{"formula": "GaSb (F-43m) with Si replacing 1.56% of the Ga atoms (2.7×10²⁰ cm⁻³)", "case": "non-SOC calculation, ordered array of charge-neutral dopants, undoped r2SCAN+rVV10 cell parameters", "xc": "TASK on r2SCAN geometries", "remark": "not checked against measurements", "n/ND": 1}